Simulation summary

Cd3BeS4 [Pmn21], temperature: 300 by HSE => lattice thermal conductivity (LTC) along the highest-LTC direction, HSE06-BTE, 300 K 6.77 W/m-K, average isotopically pure lattice thermal conductivity at 300 K (BTE, HSE06) 6.70 W/m-K, 4-phonon scattering normalised by total scattering for heat-transporting modes at 300 K (phonon Boltzmann equation, HSE06 hybrid DFT) 12.2 %, Λ at κ<sub>cum</sub>/κ<sub>L</sub> = 0.5 (HSE06 phonon BTE, 300 K) 196.7 nm, lattice thermal conductivity along the a axis at 300 K from the Boltzmann transport equation with HSE06 6.52 W/m-K, bb component of the lattice thermal conductivity tensor at 300 K (BTE with HSE06 force constants) 6.20 W/m-K
tetragonal CdBeSe<sub>2</sub> [#122], temperature: 300 by HSE => lattice thermal conductivity (LTC) along the highest-LTC direction, HSE06-BTE, 300 K 8.18 W/m-K, average isotopically pure lattice thermal conductivity at 300 K (BTE, HSE06) 8.00 W/m-K, 4-phonon scattering normalised by total scattering for heat-transporting modes at 300 K (phonon Boltzmann equation, HSE06 hybrid DFT) 9.0 %, Λ at κ<sub>cum</sub>/κ<sub>L</sub> = 0.5 (HSE06 phonon BTE, 300 K) 178.4 nm, lattice thermal conductivity along the a axis at 300 K from the Boltzmann transport equation with HSE06 8.18 W/m-K, bb component of the lattice thermal conductivity tensor at 300 K (BTE with HSE06 force constants) 8.18 W/m-K
monoclinic ordered Sc<sub>0.25</sub>Ga<sub>0.75</sub>N [#8], temperature: 300 by HSE => lattice thermal conductivity (LTC) along the highest-LTC direction, HSE06-BTE, 300 K 83.51 W/m-K, average isotopically pure lattice thermal conductivity at 300 K (BTE, HSE06) 72.42 W/m-K, 4-phonon scattering normalised by total scattering for heat-transporting modes at 300 K (phonon Boltzmann equation, HSE06 hybrid DFT) 3.0 %, Λ at κ<sub>cum</sub>/κ<sub>L</sub> = 0.5 (HSE06 phonon BTE, 300 K) 173.2 nm, lattice thermal conductivity along the a axis at 300 K from the Boltzmann transport equation with HSE06 63.97 W/m-K, bb component of the lattice thermal conductivity tensor at 300 K (BTE with HSE06 force constants) 83.51 W/m-K
perovskite DyGaO<sub>3</sub> by HSE => lattice thermal conductivity (LTC) along the highest-LTC direction, HSE06-BTE, 300 K 6.75 W/m-K